| compound | space group | functional | remark | ΔE_mix vs. P3m1 IrSCl and P3m1 IrOCl [meV per atom] |
|---|---|---|---|---|
| Ir2SOCl2 | Pm | r²SCAN | doubtful: it includes the strain energy of another functional's geometry | 3.912 |